{"compound": "Y3Mg3IrPtCu", "space_group": "P-6", "method": "DFT (r2SCAN)", "Y 4d partial density of states at the Fermi level per eV per Y atom": 1.27, "Ir 5d partial density of states at the Fermi level per eV per Ir atom": 0.36, "Pt 5d partial density of states at the Fermi level per eV per Pt atom": 0.17, "Cu 3d partial density of states at the Fermi level per eV per Cu atom": 0.092}
{"compound": "Ta₃Rh₅", "space_group": "Cmmm", "method": "DFT (r2SCAN)", "elastic constant C11 [GPa]": 387, "elastic constant C12 [GPa]": 200, "elastic constant C13 [GPa]": 244, "elastic constant C22 [GPa]": 351, "elastic constant C23 [GPa]": 197, "elastic constant C33 [GPa]": 336}
{"compound": "Cs2(HF)(HF2)Cl", "space_group": "Fmm2", "method": "DFT (r2SCAN)", "electron effective mass mn* (density of states) [m₀]": 0.49, "effective density of states in the conduction band at 300 K [per cm³]": 8.6e+18, "energy difference between the first and second conduction bands [eV]": 0.88, "effective mass of a hole (m*h) [m₀]": 8.5, "hole density-of-states effective mass [m₀]": 10, "effective DOS Nv (T = 300 K) [per cm³]": 8.1e+20}
{"compound": "CsOs(PO₄)₂", "space_group": "P-3", "method": "DFT (r2SCAN)", "maximum sphere-projected spin moment [μB]": 1.33}
{"compound": "AgZn4Al7", "space_group": "P-3m1", "method": "DFT (r2SCAN)", "450 nm reflectance [%]": 86, "550 nm reflectance [%]": 84, "633 nm reflectance [%]": 82, "650 nm reflectance [%]": 83}
{"compound": "Ca₂N₂Br", "space_group": "C2/c", "method": "hybrid DFT (HSE06)", "computed band gap Eg [eV]": 0.0}
{"compound": "ZrNi₆Ga", "space_group": "P4/mmm", "method": "DFT (r2SCAN)", "shear modulus G [GPa]": 84.0, "tensile modulus [GPa]": 220, "negative ratio of transverse to axial strain": 0.31, "density ρ [g/cc]": 8.93, "bulk modulus [GPa]": 195, "universal anisotropy index (5G_V/GR + KV/KR − 6)": 0.85}
{"compound": "BiMgZnO4", "space_group": "Imma", "method": "DFT (r2SCAN)", "formation enthalpy [eV atom⁻¹]": -1.7}
{"compound": "TlAc₂OsO₈", "space_group": "P-1", "method": "r²SCAN shifted to the HSE06 gap", "n∞": 2.47, "clamped-ion dielectric permittivity ε(∞)": 6.09, "RI at 589 nm": 2.54, "long-wavelength refractive-index anisotropy": 0.375, "Δn at 589 nm": 0.733, "photon energy hν at the 1 per micron onset of direct absorption [eV]": 1.53}
{"compound": "NiPd₁₄Zn", "space_group": "Amm2", "method": "DFT (r2SCAN)", "Ni 3d partial density of states at the Fermi level per eV per Ni atom": 0.69, "Pd 4d partial density of states at the Fermi level per eV per Pd atom": 1.03, "Zn 3d partial density of states at the Fermi level per eV per Zn atom": 0.007}
{"compound": "C-type ferric metaphosphate", "method": "hybrid DFT (HSE06)", "computed band gap Eg [eV]": 4.3}
{"compound": "YTh₃O₈", "space_group": "C2/m", "method": "DFT (r2SCAN)", "saturation magnetisation μ_0M_s [T]": 0.068}